Calculated properties

Formula & Space group & System & Theory & Cell volume per atom [Å³/atom] \\
\hline
PtRu$_{5}$NbTa & Pmm2 & - & PET-OMat-S (machine-learned potential) & 14.9 \\
In$_{2}$NP & P3m1 & - & PET-OMat-S (machine-learned potential) & 21.0 \\
ZrHf$_{2}$GeO$_{8}$ & P2/m & - & GGA-PBEsol & 11.7 \\
ordered Cd$_{0.25}$Zn$_{0.75}$O & P3m1 & +0.75% biaxial strain in the (0001) plane & MACE-MPA-0 (machine-learned potential) & 13.6 \\